Computed values

formula; space group; experiment; theory; clamped-ion permittivity ε_∞ computed with the r2SCAN functional
Hg2Nb2O7; Fd-3m, No. 227; -; r2SCAN; 6.91
HgCdS2; I-42d, No. 122; -; r2SCAN; 7.30
PbMg8Cd7O16; P-1, No. 2; -; r2SCAN; 4.43
α-Si3N4; P31c, No. 159; Si3N4 (amorphous): electronic permittivity = 3.8; r2SCAN; 4.01
MgZn2Se2S; Cmc21, No. 36; -; r2SCAN; 5.27
La2(CN2)3; C2/m, No. 12; -; r2SCAN; 4.20
K2Sn2O3; I213; -; r2SCAN; 4.58
Mg4ZnO5; C2/m; -; r2SCAN; 3.27
MgZn3O4; Cm, No. 8; -; r2SCAN; 3.80
Li2Ga3SbO8; R-3m; -; r2SCAN; 3.38
YZnPO; R-3m, No. 166; -; r2SCAN; 7.65
Li3BiSiO5; Pna21, No. 33; -; r2SCAN; 3.57
Ag2PbGeS4; Ama2; -; r2SCAN; 7.74
ZnGa2S4; P-42m, No. 111; -; r2SCAN; 5.55
wurtz-stannite Cu2MgSiS4; -; -; r2SCAN; 6.02
zircon-type ScVO4; I41/amd; -; r2SCAN; 4.67
Cu2HgSiTeS3; Cm, No. 8; -; r2SCAN; 9.19
HgZn2Te3; Cc, No. 9; -; r2SCAN; 9.30
tetragonal SrHfO3; -; -; r2SCAN; 4.09
NbRhSn half-Heusler; -; -; r2SCAN; 21.70
HgCd3S4; P-43m; -; r2SCAN; 6.25
wolframite-type ZnWO4; -; -; r2SCAN; 4.95
triclinic CaGe2O5; -; -; r2SCAN; 3.54
half-Heusler ZrRuTe; -; -; r2SCAN; 15.70